Computed values

DD-PBE0 on HSE06 geometries run on monoclinic HfO₂ [#14], Ta at the Hf position adjacent to S at the O position, charge -1, spin 1, on the O site with 3 Hf at a mean 2.08 Å, about C1 symmetry, nucleus: Hf with 6 O at 2.04 to 2.34 Å and 1 S at 2.37 Å, 4.41 Å from the atom with the most spin (remark: hardly checked against measurements for such a metal; the isotropic part lacks core polarization) finished: ¹⁷⁷Hf Fermi contact hyperfine interaction = 10.7 MHz, dipolar ¹⁷⁷Hf hyperfine coupling constant T (A∥ = a_iso + 2T) = 0.57 MHz
DD-PBE0 on HSE06 geometries run on HfSiO₄ [#141], N at the O position adjacent to N at the O position, charge -1, spin 1/2, about C1 symmetry, nucleus: Hf with 7 O at 2.10 to 2.34 Å and 1 N at 2.19 Å, 4.74 Å from the atom with the most spin (remark: this charge is never the stable one; the isotropic part lacks core polarization) finished: ¹⁷⁷Hf Fermi contact hyperfine interaction = 16.8 MHz, dipolar ¹⁷⁷Hf hyperfine coupling constant T (A∥ = a_iso + 2T) = 1.84 MHz
PBEsol on HSE06 geometries run on ordered Hf₀.₅Zr₀.₅O₂ [#7], W at the Hf position, polar orthorhombic phase, Hf and Zr in alternate (001) planes, charge 0, spin 1, about C1 symmetry, nucleus: Hf with 7 O at 2.03 to 2.26 Å, 3.5 Å from the atom with the most spin (remark: hardly checked against measurements for such a metal; the isotropic part lacks core polarization) finished: ¹⁷⁷Hf Fermi contact hyperfine interaction = 8.02 MHz, dipolar ¹⁷⁷Hf hyperfine coupling constant T (A∥ = a_iso + 2T) = 0.35 MHz
r2SCAN on HSE06 geometries run on alpha-quartz SiO₂, N at the O position adjacent to Hf at the Si position, charge +1, spin 1, about C1 symmetry, nucleus: Hf with 5 O at 1.88 to 2.86 Å and 1 N at 2.33 Å, part of the defect, 2.33 Å from the atom with the most spin (remark: the isotropic part lacks core polarization) finished: ¹⁷⁷Hf Fermi contact hyperfine interaction = -25.9 MHz, dipolar ¹⁷⁷Hf hyperfine coupling constant T (A∥ = a_iso + 2T) = -0.49 MHz
PBEsol on HSE06 geometries run on α-Al₂O₃, Hf at the Al position adjacent to Hf at the Al position, charge 0, spin 1, about Ci symmetry, nucleus: Hf with 6 O at 2.05 to 2.17 Å, part of the defect and with the most spin, mean of 2 alike (remark: hardly checked against measurements for such a metal; the ground state is unsure; the orbital term is left out, and may be large; the isotropic part lacks core polarization) finished: ¹⁷⁷Hf Fermi contact hyperfine interaction = 21.7 MHz, dipolar ¹⁷⁷Hf hyperfine coupling constant T (A∥ = a_iso + 2T) = 8.75 MHz